Computed values

* interstitial B at the Si-terminated CoSi2(111)/Si-terminated 3C-SiC(111) coincidence interface, preferred site, area per solute 1.10 nm², surface cell ratio 9:13, relative rotation 13.9°, residual SiC strain 1.5% / 1.5%: DFT-r2SCAN (remark: an idealized interface, with no sites tried inside the SiC) minimum B-Si distance from the solute 1.97 angstrom, minimum B-Co distance from the solute 2.25 angstrom, Bader charge of the B solute -1.40 e, Voronoi volume of the B solute 9.7 Å^3
* B substituting for Si at the (011) twin boundary in C54 TiSi2, most stable site, one solute atom per 1.13 nm², with a the shortest axis and c the longest: DFT-r2SCAN minimum B-Si distance from the solute 2.07 angstrom, minimum B-Ti distance from the solute 2.42 angstrom, Bader charge of the B solute -1.16 e, Voronoi volume of the B solute 12.7 Å^3
* interstitial boron at the (114)/[1-10] symmetric tilt boundary in WSi2 (C11b structure), solute at its minimum-energy site, area per solute 0.82 nm²: DFT-r2SCAN minimum B-Si distance from the solute 1.97 angstrom, minimum B-W distance from the solute 2.25 angstrom, Bader charge of the B solute -1.74 e, Voronoi volume of the B solute 10.3 Å^3
* B substituting for Si at the coincidence interface of tetragonal MoSi2(110) with Si-terminated 3C-SiC(111), preferred site, area per solute 0.71 nm², surface cell ratio 4:9, relative rotation 0.1°, residual SiC strain -2% / -2.3%: DFT-r2SCAN (remark: an idealized interface, with no sites tried inside the SiC) minimum B-Si distance from the solute 1.98 angstrom, minimum B-Mo distance from the solute 2.41 angstrom, Voronoi volume of the B solute 12.4 Å^3
* interstitial B at the coincidence interface of Si-terminated CoSi2(111) with two sheets of graphene, most stable site, one solute atom per 1.10 nm², matched at 3:7 surface cells, rotated by 10.9°, graphene strained by 0.1% and 0.1%: r2SCAN+rVV10 (remark: an idealized interface, with no sites tried inside the graphene) minimum B-Si distance from the solute 1.97 angstrom, minimum B-Co distance from the solute 2.18 angstrom, Bader charge of the B solute -0.88 e, Voronoi volume of the B solute 12.2 Å^3
* B substituting for Si at the Σ11 (113)[1-10] symmetric tilt grain boundary in fluorite CoSi2, most stable site, one solute atom per 0.94 nm²: DFT-r2SCAN minimum B-Si distance from the solute 2.06 angstrom, minimum B-Co distance from the solute 2.10 angstrom, Bader charge of the B solute -0.66 e, Voronoi volume of the B solute 10.7 Å^3